First-principles data

AlMnYS4 [Imma, #74], Ge_Al, 1 in 4; DFT-r2SCAN (remark: not the ground state; doubtful: the moment doesn't fit the electron count, so bands are partly filled on this k-mesh); M_tot per cell: 19.32 μ_B; maximum local spin moment: 4.473 μ_B